Simulation summary

Task: estimate the HSE06//r2SCAN+rVV10 result for the reaction 1/2 H2(g) → H(surface) on monolayer H-terminated Si(110) (one H per top Si atom) after uptake of a further 9.6 H atoms per nm² (1.25 nm² cell) (remark: r2SCAN+rVV10 missed its lab check on metals; a rebuilt layer, which a real surface needn't reach).
Answer: average ΔE of reaction over the coverage range from zero to the present coverage 0.08 eV and mean reaction energy between 6.4 nm⁻² and this coverage 0.14 eV

Task: estimate the r2SCAN+rVV10 result for the reaction OH(surface) + HCl(g) → Cl(surface) + H2O(g) on amorphous HfO2 with 6.7 OH per nm², after replacing 0.8 OH per nm² by Cl (1.20 nm² cell) (remark: not checked against measurements; one patch of a glass that a learned potential made).
Answer: average ΔE of reaction over the coverage range from zero to the present coverage -0.69 eV

Task: estimate the RPBE//r2SCAN+rVV10 result for the reaction H(g) → H(surface) on H-covered Al(100) at a coverage of 9.4 H atoms/nm², starting from the clean surface (1.27 nm² cell) (remark: r2SCAN+rVV10 missed its lab check).
Answer: average ΔE of reaction over the coverage range from zero to the present coverage -2.15 eV